Calculated properties

Ti2ZrNbO8 (space group C222) by LDA -> average DOS within approximately ±0.4 eV of the Fermi level 0.334 states/eV per atom, max. atomic spin moment ms 0.000 μB